Cd4MgZn3Te8 in I-4m2; PBE+rVV10L; hole mass (harmonic mean over directions) 0.187 m_e
monoclinic Cd2MgSeTe2 (010) surface in No. 8, 9.0 Å thick film; LAK; electron affinity 3.6 eV